| Compound | Space group | Case | Theory | Remark | Result |
|---|---|---|---|---|---|
| ordered Sn₀.₁Si₀.₄Ge₀.₅ | Imm2, #44 | +4.5% [100]/[001] shear strain | MACE-MPA-0 (machine-learned potential) | - | energy relative to the unstrained structure 6.580 meV atom⁻¹; shear stress 2.027 GPa |
| D024 TiPt₃ | P6₃/mmc, #194 | (101̄0)-plane biaxial strain: +1.5%, cell clamped out of plane | MEAM (force field) | - | energy relative to the unstrained structure 11.54 meV atom⁻¹; mean in-plane stress (negative in compression) 7.697 GPa |
| kawazulite (Bi₂Te₂Se) | - | under uniaxial strain of -1.5% in the [11̄00] direction | DFT-LDA | - | energy relative to the unstrained structure 1.291 meV atom⁻¹; uniaxial stress (tension positive) -0.881 GPa |
| FePt₅ | C2/m, #12 | -1% biaxial strain parallel to (100) | MEAM (force field) | - | energy relative to the unstrained structure 2.356 meV atom⁻¹; mean in-plane stress (negative in compression) -2.664 GPa |
| ordered Sn₀.₅Ge₀.₅Bi₂Te₄ | Cm, #8 | under uniaxial strain of +3% in the [010] direction | r2SCAN+D3(BJ) | - | energy relative to the unstrained structure 4.467 meV atom⁻¹; uniaxial stress (tension positive) 1.437 GPa |
| Cs2Hg2Br2I3Cl | Pm | +1.6% uniaxial strain along [001], other dimensions held | r2SCAN meta-GGA | - | energy relative to the unstrained structure 0.198 meV atom⁻¹; uniaxial stress (tension positive) 0.083 GPa |
| Al₄Zr₂C₅ | R3̄m, #166 | (101̄0)-plane biaxial strain: +1.5%, cell clamped out of plane | MACE-MPA-0 (machine-learned potential) | - | energy relative to the unstrained structure 7.203 meV atom⁻¹; mean in-plane stress (negative in compression) 6.106 GPa |
| W3S2Se2Te2 | P3m1 | -1% biaxial strain in the (0001) plane | MACE-MPA-0+D3(BJ) (machine-learned potential) | - | energy relative to the unstrained structure 2.440 meV atom⁻¹; mean in-plane stress (negative in compression) -1.881 GPa |
| Cd₂Hg₄Se₃S₃ | P1, #1 | -1% biaxial strain parallel to (010) | DFT (PBEsol) | - | energy relative to the unstrained structure 1.369 meV atom⁻¹; mean in-plane stress (negative in compression) -0.765 GPa |
| rutile MgF2 | P42/mnm | -2% biaxial strain in the (001) plane | r2SCAN meta-GGA | - | energy relative to the unstrained structure 6.444 meV atom⁻¹; mean in-plane stress (negative in compression) -4.404 GPa |
| calcium ferrite-type CaAl2O4 | Pnma | -3% biaxial strain in the (001) plane | rigid-ion Morse (force field) | - | energy relative to the unstrained structure 21.29 meV atom⁻¹; mean in-plane stress (negative in compression) -12.69 GPa |
| CrInTe₄ | P2/m, #10 | uniaxially strained by -4.5% along [010], zero transverse strain | DFT (PBEsol) | doubtful | energy relative to the unstrained structure 11.11 meV atom⁻¹ |